gaseous PhOMe (name: anisole) was studied in CCSD(T)//ωB97X-D3(BJ), where its ionization energy without geometry relaxation equals 8.45 eV and its adiabatic ionization energy equals 8.21 eV.
Within r2SCAN ΔSCF on r2SCAN+rVV10 geometries, a C atom (bonded to 2 H, C and Al; one of 2 alike) of intact adsorbed AlEt3 on Si-terminated bare CoSi₂(111) surface (outermost trilayer Si-Co-Si) (0.91 nm⁻² coverage) (remark: not checked against measurements; at best metastable, as a reacted form is lower) is found to have a core-level C 1s binding-energy shift (relative to C bonded to 2 H, C and Al in gaseous AlEt3, after adding the adsorbate-free surface's work function) of -1.29 eV, an initial-state part of the C 1s shift (relative to C bonded to 2 H, C and Al in gaseous AlEt3, after adding the adsorbate-free surface's work function) of 0.79 eV and a final-state (screening) part of the C 1s shift (relative to C bonded to 2 H, C and Al in gaseous AlEt3, after adding the adsorbate-free surface's work function) of -2.08 eV.
the conversion of adsorbed Al(CH₃)₂ and adsorbed TiI₄ into adsorbed Al(CH₃)₂I and adsorbed TiI₃ on Al-terminated Al₃Ti(110) was studied in harmonic transition-state theory on rev-vdW-DF2 (remark: this method missed its lab check on barriers; an adsorbate has partly split; the saddle is only one stage's, and another may be higher; DFT didn't follow the whole path; further bonds break past the saddle), where its lg(k_rev/s⁻¹) at 300 °C, site-normalised, unit coverages equals 9.8.
Within ωB97X-D3(BJ), the reactant complex of the gas-phase protolysis CuCl + N2H4 → Cu(NH2NH) + HCl (singlet) is found to have a H–Cl separation for the bond created by the reaction of 4.45 Å and a bond order (Mayer) of the H–Cl bond formed on going from reactants to products of 0.00.
An O atom (bonded to 2 In and 1 Ga at 1.85 to 2.21 Å) in a-InGaO (In:Ga = 3:1) (melt-quench model no. 1, without defects) was studied in r2SCAN with semicore states (remark: such values missed their lab check; a learned potential made the glass), where its oxygen-17 quadrupolar coupling C_Q equals 4.38 MHz.
Within ωB97M-V//ωB97X-D3(BJ), gaseous Ru(O)H⁻ (anion of: hydridooxoruthenium) (remark: a ground state's spin is unsure) is found to have a 2S+1 (ground state) of 3.
Within rev-vdW-DF2, substitutional Sb at a site 2.1 Å below the Mo(110) surface is found to have a signed vertical distance of Sb above the clean slab's top atoms of -2.12 Å, a Sb offset from the lattice site of 0.00 Å, a nearest-neighbor Sb–Mo distance of 2.77 Å, a Bader charge of the antimony atom of -0.28 e and a Δr_max (host atoms) of 0.13 Å.
A Ge atom occupying a Zn lattice site in ZnO (1E20 defects/cc, defect charge +2, free-carrier scattering off) was studied in r2SCAN + T-matrix and Boltzmann transport (remark: this method missed its lab check on dopants that give free carriers; the defect's scattering is probably a little low), where its avg. phonon-defect scattering rate (ΔIFC only, f = 1.5 THz) equals 1.3 ns⁻¹, its avg. phonon-defect scattering rate (ΔIFC only, f = 2 THz) equals 4.4 ns⁻¹, its avg. phonon-defect scattering rate (ΔIFC only, f = 3 THz) equals 42 ns⁻¹ and its avg. phonon-defect scattering rate (ΔIFC only, f = 4 THz) equals 51 ns⁻¹.
the Rh(CH₂CHCH₂)(CO)₂* → Rh(CH₂CHCH)(CO)₂* + H* step on the Si-terminated RhSi(011) slab (MnP prototype, axes b < a < c) was studied in optB88-vdW//rev-vdW-DF2 (remark: this method puts whole depositions too far uphill), where its reaction energy with each species adsorbed separately equals -0.02 eV.
Within r2SCAN+rVV10//rev-vdW-DF2, the surface reaction CH₂CH* + O* ⟶ CH₂C* + OH* on the Cu(111) slab (remark: not checked against measurements) is found to have a reaction energy with each species adsorbed separately of -0.22 eV.
A neutral C atom on Ge's site in H-covered Ge(110) (1.36 nm² cell) was studied in r2SCAN+rVV10, where its mean C–host bond length with C in the top atomic layer equals 2.03 Å, its ⟨d(C–host)⟩ for C in atomic layer 2 equals 2.06 Å, its mean C–host bond distance with C in the 3rd atomic layer equals 2.09 Å, its mean length of the C atom's bonds to the host (in the fourth atomic layer) equals 2.10 Å and its average bond length between a C atom in the sixth atomic layer and its host neighbors equals 2.10 Å.
Within HSE06, P on O's site in MgO [Fm-3m] (remark: not checked against measurements) is found to have a ZPL of the conduction-band-to-defect transition (initial charge state 0) of 3.40 eV, a lattice reorganization energy λ (e⁻ capture, initial q = 0) of 1.16 eV, an avg. phonon energy (e⁻ capture at q = 0) of 73 meV, a Huang–Rhys factor S (lower bound, electron capture, q = 0) of 15.8, a classical barrier for nonradiative electron capture in the 0 charge state of 1.09 eV and a peak emission energy Eem for electron capture at charge 0 (if radiative) of 2.24 eV.
Within HSE06, an O vacancy with added NH near the interface of amorphous Al₂O₃ on amorphous InGaZnO₄ (distance from interface 1 into the amorphous Al₂O₃: 5.1 Å) (remark: one site in one model; this method missed its lab check) is found to have an ε(+2/0) − E_VBM, a-InGaZnO₄ of 1.11 eV.
A C atom (in C2H5O; bonded to 2 H, O and C) of reacted EtOH (split into C2H5O (on Al) and H (on N)) on bare AlN (10-10) substrate (1.08 nm⁻² coverage) was studied in r2SCAN on r2SCAN+rVV10 geometries (remark: other products may be lower), where its ground-state q_Bader(C) equals 0.61 e, its Bader charge on core-ionised C, counting the hole's positive charge equals -0.51 e and its ΔN_Bader of the adsorbate (core-hole state minus ground state, overestimates charge transfer) equals 0.14.
An In atom (bonded to 6 O; 3.59 Å from the defect) at an O vacancy (charge +2; the missing O was bonded to 1 In, 1 Ga and 2 Zn; nearest metals Zn at 2.2 Å, Zn at 2.4 Å, In at 2.4 Å, Ga at 3.0 Å and In at 3.6 Å) in InGaZnO₄ with an amorphous structure was studied in HSE06 on r2SCAN geometries (remark: such values missed their lab check, which had only other elements; a learned potential made the glass; includes a lasting rearrangement of the glass), where its ¹¹⁵In NQCC (C_Q) equals -250 MHz.
Within PBEsol ΔSCF on r2SCAN geometries, the vacancy–F complex (V_{O}–F_{O}) in α-Al₂O₃ (charge -1, atom: O with 3 Al at 1.79 to 1.85 Å, 2.6 Å from the defect) (remark: such values missed their lab check) is found to have an O 1s core-level shift (CLS) referenced to the ideal bulk crystal of -1.11 eV.
amorphous Ta₃N₅ with one added Cu atom (charge state +2, ground-state site in each structural model, averaged over models) was studied in r2SCAN (remark: a learned potential made the glass), where its Cu Bader charge equals 0.96 e and its total magnetisation equals 1 μ_B.
Within a collision-limit estimate on ωB97M(2)//PBE0-D3(BJ), the gas-phase reaction MoCl3(NMe2)2 → MoCl2(NMe2)2 + Cl (remark: not checked against measurements; a ground state's spin is unsure) is found to have a log10 of an upper bound on the high-pressure rate constant in s⁻¹ at 200 °C of -14.2, a log10 of an upper bound on the high-pressure rate constant in s⁻¹ at 300 °C of -8.9 and a log10 of an upper bound on the high-pressure rate constant in s⁻¹ at 400 °C of -5.2.
a Si dangling bond (backed by two Si and one O) with added F near the interface of SiO2 on Si(001) (model 3) (0.8 Å into the Si from interface 2) was studied in r2SCAN (remark: one site in one model; shallow levels aren't counted; a lower structure may be missing), where its Fermi-level-independent charge state within the band gap of Si equals 0.00 e.
A Si atom (bonded to 3 O at 1.62 to 1.65 Å and 1 Si at 2.62 Å; 1.4 Å from the defect's centre; 3.3 Å into the amorphous SiO2 from the interface) at an O vacancy (charge 0; 3.0 Å into the amorphous SiO2 from the interface) in a stack of SiO2 on Si0.75Ge0.25(001) strained to Si was studied in r2SCAN ΔSCF on HSE06 geometries (remark: atoms' shifts narrowly missed their lab check; one small model of the interface; the alloy is an ordered stand-in; a final state kept from drawing electrons into an empty level; the frozen core made Si's shifts 12% too large in test molecules; includes this model's interface dipole), where its Si 2p core-level shift relative to the mean binding energy inside defect-free Si₀.₇₅Ge₀.₂₅ equals 3.88 eV.
The reaction C2H3O2* + H2O → AcOH + OH* at a full inhibitor layer of acetic acid (bound by AcOH + OH* → C2H3O2* + H2O; 3.4 per nm²) on a-SiO₂ slab with 4.1 surface OH per nm² (in-plane cell area 1.45 nm², pressure of the gas 10 Pa) was studied in transition-state theory on r2SCAN+rVV10 (remark: this method missed its lab check on layers' densities and losses; one patch of a glass that a learned potential made; the loss may only thin the layer; the saddle covers only part of the step; the slab has a lower form), where its log10 of the site-normalized net reaction rate in s⁻¹ at 150 °C, with competing channels neglected equals 1.2, its log10 of the site-normalized net reaction rate in s⁻¹ at 250 °C, with competing channels neglected equals 1.0, its log10 of the site-normalized net reaction rate in s⁻¹ at 350 °C, with competing channels neglected equals 0.9 and its log10 of the site-normalized net reaction rate in s⁻¹ at 450 °C, with competing channels neglected equals 0.8.
Within RPBE on r2SCAN geometries, Pd substituting for W in amorphous WN (sample mean, one value per site) (remark: not checked against measurements; a learned potential made the glass) is found to have a substitution energy relative to bulk Pd and bulk W of 0.93 eV.
Within optB88-vdW//rev-vdW-DF2, the reaction Ir(CH2CHCHCH2)(Cp)* → Ir(Cp)* + CH2CHCHCH2* on Ir(211) (remark: this method puts whole depositions too far uphill) is found to have a reaction energy with each species adsorbed separately of -1.89 eV.
Within r2SCAN+rVV10, anatase-phase TiO₂ in which 1 Nd and 1 Ta replace Ti atoms in a cell of 8 formula units (most stable arrangement identified, P1 cell fully relaxed at 0 GPa, ideal anatase axis convention with a ≤ b) (remark: this method missed its lab check; the cell is polar, so this may be a frozen ferroelectric's response) is found to have a soft-mode frequency along the a axis of 245 cm^-1, a polar soft-mode frequency ωSM along b of 85 cm^-1, a polar soft-mode frequency ωSM along c of 350 cm^-1, a soft-mode dielectric strength normalised to the sum over all polar phonons (E ∥ a) of 0.24, a soft-mode share of the b-axis lattice permittivity of 0.11 and a soft-mode dielectric strength normalised to the sum over all polar phonons (E ∥ c) of 0.14.
Dimethylbis(methylcyclopentadienyl)hafnium adsorbed on a full inhibitor layer of butanethiol (bound by BuSH + OH* → C4H9S* + H2O; 3.3 per nm²), less one molecule per cell, on a-HfO₂ slab with 6.7 surface OH per nm² (in-plane cell area 1.19 nm², pressure of the gas 10 Pa) was studied in transition-state theory on ωB97M-V//r2SCAN+rVV10 (remark: not checked against measurements; one patch of a glass that a learned potential made; with estimated vibrations), where its log10 of the fractional coverage of physisorbed or chemisorbed intact molecules in equilibrium with the gas at 250 °C, not counting reactions equals -5.6.
A Ga atom (bonded to 5 O at 1.83 to 2.18 Å) in a-GaZnO (Ga:Zn = 5:1) (melt-quench model no. 1, without defects) was studied in LAK on r2SCAN geometries (remark: such values missed their lab check; a learned potential made the glass), where its nuclear quadrupole coupling constant C_Q of ⁷¹Ga equals 23.3 MHz.
Within BEEF-vdW on rev-vdW-DF2 geometries, an ordered monolayer of the alcohol C8H18O (R-OH → RO* + ½ H2, R = octyl) on clean Ru(0001) single-crystal surface (4.54 molecules per square nanometre, with 2 in the computational cell) (remark: not checked against measurements) is found to have a per-molecule reaction energy ΔEr (from the uncoated surface and gaseous reactant, ΔEr < 0 favorable) of -0.88 eV and a work function of the unfunctionalized surface of 5.23 eV.
Within r2SCAN with a full core hole, an O atom (of a hydroxyl; neighbours Zn at 1.97 Å (which has 4 O), Zn at 2.06 Å (4 O), Zn at 2.46 Å (5 O); H at 1.024 Å; 1.02 Å from the defect) at interstitial H (charge +1; as a hydroxyl; nearest metals Zn at 2.2 Å, Zn at 2.3 Å, In at 2.4 Å, Zn at 2.8 Å and In at 2.9 Å) in amorphous In-Zn oxide (In:Zn = 1:1) (1 eV broadening, energy scale calibrated to ZnO's measured peak) (remark: not checked against measurements; a learned potential made the glass) is found to have an O K-edge absorption cross section at the 1st of 4 peaks of 0.82 Mb, an O K-edge XANES peak height (absolute cross section, 2nd of 4 peaks) of 0.86 Mb, a photoabsorption cross-section σ at the 3rd of 4 O K-edge peaks of 1.54 Mb and a photoabsorption cross-section σ at O K-edge peak 4 of 4 of 0.36 Mb.
Within r2SCAN on r2SCAN+rVV10 geometries, the reaction Si-OH + H2 → Si-H + H2O of one molecule with one Si-OH bond in amorphous SiO2 with one OH group to six Si (modelled as Si36O75H6) (at one 1.62 Å bond picked as typical, with the attacked Si bonded to 4 O, and the leaving O to 1 H and 1 Si at an angle of 116° to the bond) (remark: not checked against measurements; the glass is a bond-switching model) is found to have an E(pre-reaction complex) − E(empty glass) − E(free molecule) of 0.22 eV.
Re2SbO6 [C2/c] (r2SCAN structure, axes b < c < a) was studied in LAK, where its average Fermi velocity equals 3.63 ×10⁵ m/s.
the surface reaction SiH₄_ads + F_ads → SiH₃_ads + HF_ads on Si-terminated TaSi₂(10-12) was studied in RPBE//rev-vdW-DF2 (remark: the surface itself rearranges; the barrier may be far too high, as the path may not begin at the reactant's lowest pose), where its barrier height from the separately adsorbed reactants equals 1.81 eV.
a free-standing (-201) film of 6 cation layers cut from β (C2/m) Ga2O3 (indexed on a 12.2 × 3.0 × 5.8 Å cell, 2×1 cell, with 1 × (3 O replaced by 2 N) on each face per 45 Å² cell) was studied in one-shot HSE06 on r2SCAN+rVV10 orbitals and geometries (remark: not checked against measurements; the k-mesh can miss a band edge), where its average bulk-based EA of the two surfaces equals 4.27 eV.